Task: estimate the hybrid DFT (HSE06) result for MgCd8 (space group I4/mmm, #139).
Answer: calculated band gap 0.00 eV

Task: estimate the SG4 result for In-site Ca in chalcopyrite CuInTe2 (1 out of 8).
Answer: calculated gap between filled and empty levels 0.000 eV

Task: estimate the DFT (r2SCAN) result for a neutral Hf-on-Rh antisite in Hf2RhNiCu2Al2 (space group P-4m2) (32-atom cell).
Answer: mean outward shift of the defect site's first shell of neighbours 0.076 Å and largest shift of a host atom 0.088 Å

Q: What does rVV10 give for FeNb2S6 (space group C2/m)?
A: The lattice constant a is 12.04 Å, the lattice constant b is 3.303 Å, the lattice constant c is 10.00 Å, the density is 4.092 g/cm³, the mean distance to the nearest neighbour is 2.372 Å and the β of the conventional cell is 117.7 °.

Task: estimate the r²SCAN+D3(BJ)-ATM result for a (010)-oriented surface of La6CO5 (space group C2/m, #12) (t_film = 16.4 Å).
Answer: surface energy 1.28 J/m2

Q: What does r²SCAN+SOC give for the neutral C vacancy (next to 2 Nb, 3 Ta and 1 V) in Ta3NbV2C3 (space group Cm, #8) (periodic cell with 27 atoms)?
A: The density of states within about 0.4 eV of the Fermi level is 0.496 states/eV per atom.

Task: estimate the HSEsol result for Rh-site Bi in MgRhF6 (space group R-3, #148) (1 out of 4) (remark: doubtful).
Answer: calculated gap between filled and empty levels 1.329 eV and net spin moment of the cell 2.001 μB

Q: What does PET-MAD-S 1.6 (machine-learned potential) give for Te substituting for S (next to 2 Mo and 1 V) in ZrMo2VS8 (space group Pmm2) (1 in 16) (remark: doubtful: it includes the strain energy of another functional's geometry)?
A: The substitution energy is 0.77 eV.

Task: estimate the DFT (PBEsol) result for NaAg2Cl3 (space group I4/mmm, #139).
Answer: volume 20.6 Å³/atom

Q: What does BEEF-vdW give for Co-site Ir in TaNbCo (space group Fmmm, #69) (1 out of 12)?
A: The substitution energy is -0.56 eV.

Q: What does HISS give for Sc2Hf2Zr (space group R-3m)?
A: The density of states within about 0.2 eV of the Fermi level is 1.060 states/eV per atom.

Q: What does HISS+SOC give for a (110)-oriented surface of CsKSiH6 (space group F-43m, #216) (t_film = 8.6 Å)?
A: The ionization energy is 5.30 eV.

Q: What does DFT (PBEsol) give for a (101)-oriented surface of BaIr2B2 (space group I4/mmm, #139) (t_film = 7.4 Å)?
A: The calculated band gap is 0.00 eV.

Q: What does DFT (PBEsol) give for a (010)-oriented surface of In2MnZr2Se6 (space group C2/m, #12) (t_film = 11.3 Å)?
A: The largest spin moment on one atom is 4.082 μB.

Q: What does DFT (r2SCAN) give for a neutral Cu vacancy in CuInCl4 (space group I-4) (30-atom cell)?
A: The net spin moment of the cell is 1 μB and the largest spin moment on one atom is 0.203 μB.

Task: estimate the DFT (PBEsol) result for the (100) surface of Fe2ZrSi2 (space group I4/mmm) (5.7 Å film).
Answer: surface energy 2.93 J/m2

Q: What does DFT (r2SCAN) give for S-site Te (site 1 of 3) in Cd5Zn3S3Se5 (space group P3m1, #156) (1 out of 9)?
A: The calculated widest gap near the Fermi level is 1.107 eV and the calculated gap between filled and empty levels is 1.107 eV.

Task: estimate the DFT (PBEsol) result for P-site As in BSi2P (space group I-42d, #122) (1 out of 16).
Answer: substitution energy 0.53 eV

Task: estimate the DFT (PBEsol) result for the neutral Mg vacancy in Mg2TiIn3S8 (space group R-3m, #166) (28-site supercell, all Δμ = 0 relative to the elemental phases).
Answer: formation energy 2.52 eV

Q: What does r²SCAN+SOC give for a neutral As-on-P antisite defect in In2BPAs2 (space group Imm2, #44) (30-site supercell, all Δμ = 0 relative to the elemental phases) (remark: doubtful: it includes the strain energy of another functional's geometry)?
A: The formation energy is -0.01 eV.

Q: What does PET-OMat-S (machine-learned potential) give for MgSc2B6 (space group P6/mmm, #191)?
A: The bulk modulus is 172 GPa.

Q: What does DFT (PBEsol) give for the (100) surface of Cu2HgSiS4 (space group I-42m) (5.4 Å film)?
A: The ionization energy is 5.72 eV.

Task: estimate the hybrid DFT (HSE06) result for a (11-20)-oriented surface of NbW2AlN4 (space group P3m1, #156) (t_film = 4.5 Å).
Answer: calculated smallest direct gap 0.261 eV

Task: estimate the HISS result for a (010)-oriented surface of Rb4NiO4 (space group C2/m, #12) (t_film = 6.3 Å) (remark: doubtful: this k-mesh is coarse for a metal).
Answer: ionization energy 2.61 eV

Task: estimate the DFT (PBEsol) result for La-site Zr in La2InGe2 (space group P4/mbm, #127) (25% Zr doping).
Answer: density of states within about 0.4 eV of the Fermi level 0.446 states/eV per atom

Q: What does DFT (r2SCAN) give for a (11-20)-oriented surface of PtCuAl3 (space group P3m1, #156) (t_film = 4.2 Å)?
A: The work function is 4.75 eV.

Task: estimate the r²SCAN+SOC result for a (11-20)-oriented surface of Ta2NbWC4 (space group R3m, #160) (t_film = 7.8 Å).
Answer: density of states within about 0.2 eV of the Fermi level 0.388 states/eV per atom

Task: estimate the r²SCAN+D4 result for As substituting for Te in Cd2HgSe2Te (space group Imm2) (1 in 5).
Answer: substitution energy 1.36 eV

Task: estimate the rVV10 result for Pt5S4Se3Te3 (space group P3m1) (remark: doubtful: the average over energy may be far from the value at the Fermi level itself, and can even change the other way).
Answer: density of states within about 0.4 eV of the Fermi level 0.318 states/eV per atom

Q: What does hybrid DFT (HSE06) give for MgNiO3 (space group R-3, #148)?
A: The mean electron effective mass is 2.78 m_e.

Q: What does DFT (PBEsol) give for a neutral Ti vacancy (site 1 of 2) in HfTi2NbN4 (space group P4mm) (32-atom cell)?
A: The density of states within about 0.4 eV of the Fermi level is 0.386 states/eV per atom.

Q: What does PBEsol+U give for the (110) surface of Ag2Cu3F8 (space group C2/m) (10.2 Å film)?
A: The largest spin moment on one atom is 0.753 μB.